{"compound": "monoclinic SnGe11", "space_group": "Pm", "method": "PBEsol", "density of states N(E) averaged over approximately EF ± 0.4 eV [states/eV per atom]": 0.073}
{"compound": "Pt7AlGe2", "space_group": "I4/mmm", "system": "Sb substituting for Ge, 1 in 6", "method": "LDA", "density of states N(E) averaged over approximately EF ± 0.4 eV [states/eV per atom]": 0.410}